According to r2SCAN+rVV10//rev-vdW-DF2, BH2OC(CH3)(CHC(CH3)(O))(ads) → BHOC(CH3)(CHC(CH3)(O))(ads) + H(ads) on Ir(211) (remark: the same calculation in rev-vdW-DF2 missed its lab check; a bond is so stretched that an adsorbate may be little more than its pieces; a lower, chelated state may have been missed; the path may not begin at the reactant's pose; no saddle, as the path falls straight to the products) has an energy of the proposed path's top above the adsorbed reactant of 0.12 eV.
At the ωB97M-V//r2SCAN+rVV10 with a CCSD(T) cluster correction level, the reaction Si3H8(g) + H* → Si2H5* + SiH4(g) (exchange with a surface group; the molecule's Si atom gives one of its own H atoms to the leaving group, and takes the surface's) at a surface Ge atom on H-passivated Ge(001)-(2×1) (surface supercell of 2.56 nm²) (remark: not checked against measurements) shows an activation barrier (from the adsorbed state) of 2.03 eV, a transition-state energy (relative to the separated reactants) of 1.42 eV, a reverse barrier (from the adsorbed products) of 2.30 eV and an overall barrier (largest rise from any state to a later one, desorption included) of 2.03 eV.
At the r2SCAN+rVV10//rev-vdW-DF2 level, HCHO(ads) → CH2(ads) + O(ads) on Ti5Si3(0001) with mixed Si/Ti termination (remark: the same calculation in rev-vdW-DF2 missed its lab check; run without spin, with rev-vdW-DF2's change with spin added; the program warned about an electronic state) shows an activation barrier from the adsorbed reactant of 0.65 eV and an energy of the transition state relative to the gas-phase reactant of -2.74 eV.
According to r2SCAN+rVV10, the band of the antisymmetric Ge-Si stretch of SiH bonded to two Ge and Si (mixed with the motion of the slab's own bonds; one mode per cell) at the reacting site after the step SiH2* → SiH* + H* (bridging neighbouring atoms of two dimers in one row (Ge and Ge)) on Si(001)-2×1 surface with an Ge top layer, clean apart from the reacting site (simulation cell of 2.4 nm²) (remark: not checked against measurements; the product may have lower forms) has an infrared intensity (per cell, field normal to the surface) of 0.0 km/mol.
According to HSE06 on r2SCAN geometries, an O atom (bonded to 3 Ga at 1.87 to 2.01 Å) in a-GaZnO (Ga:Zn = 2:1) (defect-free quenched configuration #6) (remark: such values missed their lab check; a learned potential made the glass) has a quadrupole coupling C_Q of ¹⁷O of 5.32 MHz.
According to HSE06, a complex of Ga-site Sc and Ga-site B in wurtzite GaN (charge +1, spin 1/2, about Cs symmetry, nucleus: Ga with 4 N at 1.92 to 1.94 Å, 1.94 Å from the atom with the most spin, mean of 2 alike) (remark: the isotropic part lacks core polarization) has a principal ⁶⁹Ga hyperfine value (smallest in size) of -101 MHz, a principal ⁶⁹Ga hyperfine value (middle in size) of -102 MHz and a principal ⁶⁹Ga hyperfine value (largest in size) of -104 MHz.
According to PBE0-D3(BJ)//ωB97X-D3(BJ), an intermediate of the gas-phase ligand exchange CoCl2 + SiH2Cl2 → CoHCl + SiHCl3 (quartet, with both the old and the new bonds, off the path) (remark: not checked against measurements) has an enthalpy at 298 K relative to the separated reactants of 26.8 kJ/mol.
At the transition-state theory on HSE06-D3(BJ)//r2SCAN+rVV10 level, the reaction Cl* + H* → HCl(g) (recombinative desorption) at two top atoms that face each other across a trough (In-Cl and Sb-H) on InSb (110) surface, otherwise clean (surface supercell of 1.80 nm²) (remark: r2SCAN+rVV10 missed its lab check on barriers; the products lie above the transition state) shows a log10 of the rate constant of crossing the barrier in s⁻¹ (300 °C) of 8.9, a log10 of the rate constant of crossing the barrier in s⁻¹ (400 °C) of 9.5 and a log10 of the rate constant of crossing the barrier in s⁻¹ (500 °C) of 9.9.
At the HSE06 on r2SCAN geometries level, an In atom (neighbours O at 2.07, 2.11, 2.11, 2.18 and 2.31 Å; nearest metal In at 3.27 Å; 2.18 Å from the defect) at an O vacancy (charge +2; the missing O was bonded to 3 In and 1 Zn; nearest metals In at 2.2 Å, In at 2.4 Å, In at 2.4 Å, Zn at 2.9 Å and Ga at 3.5 Å) in amorphous multicomponent oxide with In, Ga and Zn cations in a mole ratio of 2:1:1 (remark: such values missed their lab check, which had only other elements; a learned potential made the glass; includes a lasting rearrangement of the glass) shows a quadrupole coupling C_Q of ¹¹⁵In of -290 MHz and a field-gradient asymmetry η of 0.75.
At the r²SCAN level, N-site Pd in trigonal V2N (P-31m, No. 162) (lowest-energy inequivalent site) shows a Bader charge of Pd of -1.48 e, a magnetic moment of Pd of 0 μB, a relaxation volume of 14.3 Å³ and a shortest Pd-V distance of 2.21 Å.
At the HSE06 on r2SCAN geometries level, an O atom (bonded to 4 In; 2.77 Å from the defect) (the lower in coupling of 2 such) at an O vacancy holding two H (charge +2; as one H on metal and a hydroxyl; the missing O was bonded to 3 In and 1 Ga; nearest metals In at 2.1 Å, Ga at 2.2 Å, In at 2.2 Å, In at 2.5 Å and In at 3.4 Å) in a-InGaO (In:Ga = 3:1) (remark: such values missed their lab check; a learned potential made the glass) shows a quadrupole coupling C_Q of ¹⁷O of -1.91 MHz.
According to RPBE on r2SCAN geometries, amorphous Cu50Zr50 with one added Hf atom (seeded in the largest open-volume sites and relaxed, site-averaged) (remark: not checked against measurements; a learned potential made the glass; other atoms move most in some hops) has a solution energy at the easiest hop's saddle (against bulk Hf) of 1.70 eV.
At the HSE06 on r2SCAN geometries level, an O atom (bonded to 1 In, 1 Ga and 1 Zn at 1.82 to 2.07 Å) in amorphous multicomponent oxide with In, Ga and Zn cations in a mole ratio of 1:1:4 (defect-free quenched configuration #5) (remark: such values missed their lab check; a learned potential made the glass) shows a quadrupole coupling C_Q of ¹⁷O of 5.13 MHz.
At the LAK on r2SCAN geometries level, an O atom (bonded to 3 Ga; 3.80 Å from the defect) at an O vacancy (charge 0; the missing O was bonded to 3 Ga; nearest metals Ga at 1.6 Å, Ga at 1.7 Å, Ga at 2.1 Å, Zn at 2.8 Å and Ga at 3.0 Å) in a-GaZnO (Ga:Zn = 5:1) (remark: such values missed their lab check; a learned potential made the glass) shows a quadrupole coupling C_Q of ¹⁷O of 5.03 MHz.
According to optB88-vdW//rev-vdW-DF2, H2* → 2 H* on F-precovered Ru(0001) (11.8 F/nm²) (A = 1.02 nm²) (remark: the same calculation in rev-vdW-DF2 missed its lab check on clean surfaces' barriers) has an activation barrier from the adsorbed reactant of 0.74 eV, a reverse activation barrier from the separately adsorbed products of 0.63 eV and an energy of the transition state relative to the gas-phase reactant of 0.67 eV.
At the r2SCAN+rVV10 level, the reaction H2O(g) → O(surface) + H2(g) on O adsorbed on clean GaAs(110), coverage 13.3 nm⁻² (cell area 1.35 nm²) (remark: this method missed its lab check on metals; a rebuilt layer, which a real surface needn't reach) shows a mean reaction energy (from zero up to this coverage) of -0.07 eV.